DFT results

crystal  space group  case  functional  result
ordered Sn0.4Ge0.2Si0.4  Imm2, orthorhombic  +1.2% axial strain in the [100] direction  PBEsol  density of states within about 0.2 eV of the Fermi level 0.076 states/eV per atom; energy relative to the unstrained cell 0.864 meV/atom; uniaxial stress, positive in tension 0.960 GPa
HfZr3O8  C2/c  -  PBE  energy of formation -3.5 eV per atom
NbZrSn2O8  P-4m2, tetragonal  -  PBEsol  density 6.777 g/cm³; mean distance to the nearest neighbour 2.042 Å; lattice constant a 3.563 Å; lattice constant c 10.61 Å; mean distance from the Sn site to its 4 nearest neighbours 2.066 Å
InSc5N6  Cm  -  WC  volume 14 Å³ per atom